Simulation summary

Crystal, Space group, Case, Theory, Remark, Surface energy per unit area [J/m^2]
Co₇Ga₃, "C2/m, no. 12", "(110) surface plane, thickness t = 7.6 Å", SevenNet-l3i5 (machine-learned potential), -, 1.99
Rb2AgCoCl6, P-3m1, "(10-10) surface, 17.8 Å film", DFT (PBEsol), -, 0.11
MnPdGa₂, "P4/mmm, no. 123", "(110) surface plane, thickness t = 3.9 Å", DFT (PBEsol), -, 1.40
Sc₃PdNi₂, "P4/mmm, no. 123", "(101) surface plane, thickness t = 12.0 Å", r2SCAN+rVV10, -, 2.07
HgS, Pmmn, "(100) surface, 4.2 Å film", DFT (PBEsol), -, 0.17
LaNb₂Al₄, "I4/mmm, no. 139", "(100) surface plane, thickness t = 3.5 Å", r2SCAN+SOC, -, 1.77
LiScIrSb, F-43m, "(110) surface, 11.3 Å film", DFT (PBEsol), -, 1.28
ScTi₂Co₃, "P4/mmm, no. 123", "(101) surface plane, thickness t = 11.3 Å", r2SCAN+rVV10, doubtful: it includes the strain energy of another functional's geometry, 2.72